First-principles data

| Formula | System | Method | Remark | Molecular adsorption energy (negative if bound) [eV] |
|---|---|---|---|---|
| a-SiO2 with a surface OH coverage of 4.1 per nm² | dichlorobis(cyclopentadienyl)hafnium adsorbed on a full inhibitor layer of (dimethylamino)trimethylsilane (bound by SiMe3(NMe2) + H* → SiC3H9* + C2H7N; 2.8 per nm²), less one molecule per cell,, 1.45 nm² cell | ωB97M-V//r²SCAN+rVV10 | not checked against measurements; one patch of a glass that a learned potential made; the slab has a lower form | -0.99 |